Task: estimate the DFT-r2SCAN result for an In atom (bonded to 5 O; to 6 O without the defect; 2.83 Å from the defect) at interstitial H (charge +1; as a hydroxyl; nearest metals Ga at 2.3 Å, Zn at 2.4 Å, Zn at 2.6 Å, In at 2.8 Å and In at 2.8 Å) in amorphous InGaZnO4 (remark: not checked against measurements; a learned potential made the glass; includes a lasting rearrangement of the glass; without the cell's charged background, about 0.2 eV higher per unit of positive charge; with the core hole its sign may differ).
Answer: initial-state ΔBE(In 1s) vs. the In mean in the defect-free film 0.07 eV and initial-state In 1s core-level binding energy shift relative to the same atom in the defect-free structure 0.29 eV